| formula | space group | system | theory | result |
|---|---|---|---|---|
| Cd$_5$MgSe$_4$Te$_2$ | #156 | - | SOGGA | G$_{VRH}$ 13.72 GPa; VRH Young's modulus 37.56 GPa; C$_{11}$ 67.54 GPa; C$_{12}$ 40.79 GPa; C$_{13}$ 35.30 GPa |
| Ba$_6$MgAu | #139 | - | PET-OMat-S (machine-learned potential) | G$_{VRH}$ 7.40 GPa; VRH Young's modulus 18.26 GPa; C$_{11}$ 20.38 GPa; C$_{12}$ 10.12 GPa; C$_{13}$ 6.16 GPa; C$_{33}$ 18.20 GPa |
| MnCo$_7$ | #187 | - | MACE-MPA-0 (machine-learned potential) | G$_{VRH}$ 82.86 GPa; VRH Young's modulus 211.5 GPa; C$_{11}$ 273.8 GPa; C$_{12}$ 117.7 GPa; C$_{13}$ 73.98 GPa; C$_{33}$ 339.1 GPa |
| Cs2PdHg2Cl8 | C2/m | - | rVV10 | G$_{VRH}$ 7.68 GPa; VRH Young's modulus 20.07 GPa; VRH Poisson's ratio 0.306; longitudinal acoustic velocity (polycrystalline average) 2.438 km/s; v$_t$ (polycrystal) 1.288 km/s |
| TaNi3Ge2 | P63/mmc | - | PET-OMat-S (machine-learned potential) | G$_{VRH}$ 57.41 GPa; VRH Young's modulus 156.0 GPa; C$_{11}$ 295.0 GPa; C$_{12}$ 169.1 GPa; C$_{13}$ 119.6 GPa; C$_{33}$ 262.4 GPa |
| Sc$_2$Ti$_2$O$_7$ | #227 | - | CHGNet 0.3.0 (machine-learned potential) | G$_{VRH}$ 67.51 GPa; VRH Young's modulus 179.9 GPa; C$_{11}$ 322.2 GPa; C$_{12}$ 106.8 GPa; C$_{44}$ 48.92 GPa; VRH Poisson's ratio 0.332 |
| NaLuSe$_2$ | #166 | in the unit cell of NaGdSe$_2$ | DFT-PBEsol | G$_{VRH}$ 24.42 GPa; VRH Young's modulus 58.85 GPa; C$_{11}$ 80.35 GPa; C$_{12}$ 16.05 GPa; C$_{13}$ 15.79 GPa |
| NbMn$_2$Ga | #225 | in the unit cell of MoMn$_2$Ga | MACE-MPA-0 (machine-learned potential) | G$_{VRH}$ 112.4 GPa; VRH Young's modulus 290.7 GPa; C$_{11}$ 327.6 GPa; C$_{12}$ 187.2 GPa; C$_{44}$ 154.2 GPa; VRH Poisson's ratio 0.293 |
| Ag$_3$TlTiS$_4$ | #215 | - | PET-OMAD-S (machine-learned potential) | G$_{VRH}$ 3.75 GPa; VRH Young's modulus 10.91 GPa; C$_{11}$ 61.41 GPa; C$_{12}$ 32.30 GPa; C$_{44}$ 0.75 GPa; VRH Poisson's ratio 0.457 |
| ScIn2Ga2N5 | Imm2 | - | PET-OMAD-S (machine-learned potential) | G$_{VRH}$ 58.60 GPa; VRH Young's modulus 155.5 GPa; VRH Poisson's ratio 0.327; longitudinal acoustic velocity (polycrystalline average) 6.188 km/s; v$_t$ (polycrystal) 3.139 km/s; Debye temperature from elastic constants 439.7 K |
| Sc$_4$IrNi$_2$Zn | #166 | - | MACE-MPA-0 (machine-learned potential) | G$_{VRH}$ 47.76 GPa; VRH Young's modulus 124.7 GPa; C$_{11}$ 168.8 GPa; C$_{12}$ 76.15 GPa; C$_{13}$ 73.98 GPa; C$_{33}$ 174.8 GPa |
| TiWMn$_4$ | #164 | - | MACE-MPA-0 (machine-learned potential) | G$_{VRH}$ 66.19 GPa; VRH Young's modulus 178.7 GPa; C$_{11}$ 294.5 GPa; C$_{12}$ 154.2 GPa; C$_{13}$ 149.6 GPa; C$_{33}$ 293.4 GPa |